{"compound": "a free-standing (001) film of 6 cation layers cut from tetragonal (P42/nmc) HfO2", "system": "indexed on a 3.6 × 3.6 × 5.2 Å cell, with 1 HCl taken up on each face per 25 Å² cell", "method": "LDA on r2SCAN+rVV10 geometries", "remark": "not checked against measurements", "total energy of the corresponding bulk phase relative to the bulk m-phase (P21/c) [meV per cation]": 114.6}
{"compound": "RuCp2 adsorbed on Ir(111), with a quarter layer of O in fcc hollows (2×2)", "system": "molecular adsorbate, areal density 0.98 nm⁻²", "method": "r2SCAN+rVV10", "remark": "partly dissociated, with a bond stretched by over 18%", "surface distortion energy [eV]": 0.16, "energy cost of distorting the adsorbate from its free geometry to its adsorbed geometry [eV]": 1.92, "adsorbate-surface interaction energy E_int at the adsorbed geometry [eV]": -3.33, "nonlocal dispersion contribution to the adsorption energy [eV]": -0.83}
{"compound": "CO adsorbed on Rh(111) precovered with 7.9 O per nm²", "system": "1.01 nm² cell", "method": "rev-vdW-DF2", "remark": "the layer rearranges into a higher form than its reference, and a lower one may exist; the search may have missed a lower arrangement of the layer", "minimum adsorbate–surface C–Rh distance [Å]": 1.85, "d(C–O) in the adsorbate [Å]": 1.15}
{"compound": "NiSi₂", "space_group": "Fm-3m, No. 225", "system": "free-standing (110) slab, 0.38 nm thick,, 2 monolayers", "method": "DFT (r2SCAN)", "N(EF) [states/(eV atom)]": 0.297}
{"compound": "amorphous Ga-Zn mixed oxide with a molar Ga-to-Zn ratio of 1:5", "system": "O atom (bonded to 1 Ga and 2 Zn; to 4 Zn without the defect; 2.65 Å from the defect) at an O vacancy holding two H (charge 0; as two H on metals; the missing O was bonded to 2 Ga and 1 Zn; nearest metals Ga at 1.7 Å, Zn at 1.9 Å, Ga at 2.9 Å, Zn at 3.4 Å and Zn at 3.6 Å)", "method": "DFT (r2SCAN)", "remark": "not checked against measurements; a learned potential made the glass; includes a lasting rearrangement of the glass; with the core hole its sign may differ", "O 1s binding energy shift in the initial-state approximation, relative to the O mean in the pristine film [eV]": -0.33, "O 1s binding energy shift without final-state effects, relative to the same atom in the absence of the defect [eV]": -0.09}
{"compound": "p(2×1)-O/Mo(110) (0.5 ML, threefold hollow)", "system": "Hf atom (bonded to 4 I, and to 2 O of the surface) of intact adsorbed HfI4, surface coverage 0.89 nm⁻²", "method": "r2SCAN+rVV10", "smallest bonded Hf–I distance [Å]": 2.75, "largest bond length d(Hf–I) [Å]": 3.02, "d_min(Hf_ads–O_surf) [Å]": 2.01, "longest adsorbate–surface Hf–O bond [Å]": 2.02, "perpendicular height above the outermost heavy atom of the adsorbate-free substrate [Å]": 1.5}
{"compound": "the reaction Ta(Cp)* + H* → Ta* + CpH* on Si-terminated TaSi2(10-12)", "method": "optB88-vdW//rev-vdW-DF2", "remark": "the same calculation in rev-vdW-DF2 missed its lab check; the saddle is only one stage's, and another may be higher; DFT didn't follow the whole path", "reaction barrier referenced to the separately adsorbed reactants [eV]": 3.92}
{"compound": "CH₃C(O)₂CHC(CH)O on Ru(10-11)", "method": "optB88-vdW//rev-vdW-DF2", "remark": "the same calculation in rev-vdW-DF2 missed its lab check", "E_form (ref. CH₄(g), H₂O(g), H₂(g)) [eV]": 4.14}